Calculations on the reaction O-AlMe2* + MeNH2 → O-AlMe(NHMe)* + CH4 (co-reactant's ligand exchange; following O-H* + AlMe3 → O-AlMe2* + CH4; the grafted Al is bonded to one O and one OH of the surface) on α-cristobalite SiO2(101) with 4.9 single silanols per nm² (1.63 nm² cell) with transition-state theory on r2SCAN+rVV10 (remark: this method missed its lab check on barriers) yield a log10 of the rate constant of crossing the barrier in s⁻¹ (from the adsorbed state, 100 °C) of 1.7, a log10 of the rate constant of crossing the barrier in s⁻¹ (from the adsorbed state, 200 °C) of 3.8, a log10 of the rate constant of crossing the barrier in s⁻¹ (from the adsorbed state, 300 °C) of 5.2 and a log10 of the rate constant of crossing the barrier in s⁻¹ (from the adsorbed state, 400 °C) of 6.2.